Calculated properties

Q: What does r2SCAN+rVV10 give for MnBiSe2Br(0 1 0) surface (Pnma) (thickness t = 8.0 Å) (remark: not the ground state; doubtful: it includes the strain energy of another functional's geometry)?
A: The specific surface energy is 0.49 J m-2.

Task: estimate the r2SCAN+SOC result for Ta3W4Mo2(0001) surface (P-3m1) (thickness t = 16.5 Å).
Answer: specific surface energy 3.54 J m-2

Task: estimate the PBEsol result for Ca2Cr3O8(1 1 0) surface (C2/m) (thickness t = 10.2 Å).
Answer: specific surface energy 0.80 J m-2

Q: What does PBEsol give for Hf4GeC2Bi(11-20) surface (P-6m2) (thickness t = 8.3 Å)?
A: The specific surface energy is 2.02 J m-2.

Q: What does PBEsol give for Ti3Ru2(1 1 0) surface (P4/mmm) (thickness t = 6.5 Å)?
A: The specific surface energy is 2.59 J m-2.

Q: What does vdW-DF-cx give for Sc5PtAu4(1 1 0) surface (P4/mmm) (thickness t = 9.4 Å) (remark: doubtful: it includes the strain energy of another functional's geometry)?
A: The specific surface energy is 1.62 J m-2.

Q: What does BLYP give for the (100) surface of CaZnAl (Imm2) (4.5 Å film) (remark: doubtful: it includes the strain energy of another functional's geometry)?
A: The specific surface energy is 0.81 J m-2.

Task: estimate the r2SCAN result for the (110) surface of CaP3 (C2/m) (10.6 Å film).
Answer: specific surface energy 0.92 J m-2

Q: What does rev-vdW-DF2 give for the (010) surface of Hf2Mo3Si4 (P21/c) (10.0 Å film) (remark: doubtful: it includes the strain energy of another functional's geometry)?
A: The specific surface energy is 2.55 J m-2.

Q: What does HSE06 give for β-tungsten monoboride(1 0 0) surface (Cmcm) (thickness t = 4.7 Å) (remark: doubtful: it includes the strain energy of another functional's geometry)?
A: The specific surface energy is 4.08 J m-2.

Task: estimate the r2SCAN result for the (0 0 1) surface of BiCoO3 (bismuth cobaltite) (Pnma) (thickness t = 10.6 Å).
Answer: specific surface energy 1.04 J m-2

Q: What does HSE12s give for MgSi2O5(0 0 1) surface (Cmcm) (thickness t = 19.2 Å) (remark: doubtful: it includes the strain energy of another functional's geometry)?
A: The specific surface energy is 0.93 J m-2.

Q: What does r2SCAN give for the (11-20) surface of Ge2Si7C (R3m) (7.5 Å film)?
A: The specific surface energy is 1.11 J m-2.

Q: What does r2SCAN give for Ca5Mg4Y(1 1 0) surface (P4/mmm) (thickness t = 5.5 Å)?
A: The specific surface energy is 0.55 J m-2.

Task: estimate the HSE06 result for the (101) surface of CaSc4Ni5 (P4/mmm) (12.4 Å film) (remark: doubtful: it includes the strain energy of another functional's geometry).
Answer: specific surface energy 1.62 J m-2

Q: What does LDA give for Bi3AsTe3(0 1 0) surface (P21/m) (thickness t = 4.3 Å) (remark: doubtful: it includes the strain energy of another functional's geometry)?
A: The specific surface energy is 0.32 J m-2.